First-principles data

MACE-MPA-0 (machine-learned potential) run on Ge2Pd7V (I4/mmm) finished: formation energy = -0.38 eV per atom
LDA run on Fe3GaZn2 (P4/mmm) (remark: doubtful: it relaxed to a cell whose proportions differ from the given one's by over 8%) finished: formation energy = 0.00 eV per atom
rev-vdW-DF2 run on AlB4P2Sb3 (Fmm2) finished: formation energy = 0.56 eV per atom
MACE-MPA-0 (machine-learned potential) run on MnNb4Ru (Pmma) finished: formation energy = -0.14 eV per atom
MACE-MPA-0 (machine-learned potential) run on ordered Hf0.5Zr0.5Ni2 (P-3m1) finished: formation energy = -0.45 eV per atom
r2SCAN run on Sc3PBi2 (P-3m1) finished: formation energy = -1.09 eV per atom
BEEF-vdW run on Ta3NbRu3Co (Amm2) (remark: doubtful: it includes the strain energy of another functional's geometry) finished: formation energy = -0.24 eV per atom
r2SCAN run on Ni8Zn (I4/mmm) finished: formation energy = -0.03 eV per atom